Calculated properties

Compound	Case	Functional	Remark	Result
a 3-atom Al cluster on bare GaN(10-10)	lowest heaped or upright form	r2SCAN+rVV10	-	shortest Al-Al distance within the cluster 2.62 Å; shortest distance to a surface N atom 1.90 Å; net Bader charge on the cluster 1.79 e; net Hirshfeld spin moment on the cluster 0.6 μB; adhesion energy against the free cluster frozen in this shape (positive if bound) 5.27 eV
silanol-terminated SiO2(101) in the α-cristobalite structure, αOH = 4.9 OH/nm² (single silanols only)	reaction In-O-H* + HfCl4 → In-O-HfCl3* + HCl (next cycle's ligand exchange; following O-H* + InMe3 → O-InMe2* + CH4 and then O-InMe2* + H2O → O-InMe(OH)* + CH4 and then O-InMe(OH)* + H2O → O-In(OH)2* + CH4; the grafted In is bonded to one O and one OH of the surface), 1.63 nm² surface cell	transition-state theory on HSE06-D3(BJ)//r2SCAN+rVV10	r2SCAN+rVV10 missed its lab check on barriers; the products lie above the transition state	log10 of the rate constant of crossing the barrier in s⁻¹ (from the adsorbed state, 100 °C) -2.4; log10 of the rate constant of crossing the barrier in s⁻¹ (from the adsorbed state, 200 °C) 1.0; log10 of the rate constant of crossing the barrier in s⁻¹ (from the adsorbed state, 300 °C) 3.2; log10 of the rate constant of crossing the barrier in s⁻¹ (from the adsorbed state, 400 °C) 4.8
adsorbed B2H6 on Si(111):H with every surface Si site bearing one H	coverage 0.87 × 10¹⁴ cm⁻², molecular state	ωB97M-V//r2SCAN+rVV10	not checked against measurements	adsorption energy (negative if bound) -0.21 eV
gaseous TaHCl	name: chlorohydridotantalum	ωB97X-D3(BJ)	a ground state's spin is unsure	harmonic wavenumber (mode 1 of 3 in ascending order) 334 cm-1; harmonic wavenumber (mode 2 of 3 in ascending order) 403 cm-1; harmonic wavenumber (mode 3 of 3 in ascending order) 1790 cm-1